DFT results

With PET-OMat-S (machine-learned potential), we obtain for NaBiTiSnO6 (R3) (uniaxially strained by -2% along [11-20]) an elastic strain energy of 2.705 meV/atom and a σ (uniaxial, tension positive) of -3.336 GPa. Calculations on ordered MoS1.5Te0.5 (P3m1) (uniaxially strained by +1.5% along [0001]) with PET-OMat-S+D3(BJ) (machine-learned potential) yield an elastic strain energy of 0.688 meV/atom and a σ (uniaxial, tension positive) of 0.736 GPa.